Calculated properties

Task: estimate the ωB97M-V without VV10//ωB97X-D3(BJ) result for gaseous Ru(EtCp)Et(CO) (name: carbonyl(ethyl)(ethylcyclopentadienyl)ruthenium) (remark: not checked against measurements).
Answer: mean static electronic polarizability 22.1 Å³